{"compound": "CdAlSbTe", "space_group": "Pmm2, No. 25", "method": "r2SCAN", "density [g/cm^3]": 5.01, "formation energy ΔE_cp relative to the most competing phases [meV atom⁻¹]": 67, "cohesive energy E_c [eV per atom]": 2.72}
{"compound": "Rb2S", "space_group": "Pnma", "method": "rev-vdW-DF2", "density [g/cm^3]": 3.27, "formation energy ΔE_cp relative to the most competing phases [meV atom⁻¹]": -369, "expt.": "Rb2S (Fm-3m): density = 2912 kg/m³ (298 K)"}